[PBEsol on HSE06 geometries] wurtzite GaN (P63mc), Mn on Ga's site next to P on N's site, charge +2, spin 1, about C3v symmetry, nucleus: Ga with 4 N at 1.93 to 1.95 Å, 5.77 Å from the atom with the most spin, mean of 6 alike (remark: the isotropic part lacks core polarization): A_iso(⁶⁹Ga) = 2.52 MHz, axial hyperfine coupling constant b of ⁶⁹Ga (with A∥ = a + 2b) = 0.35 MHz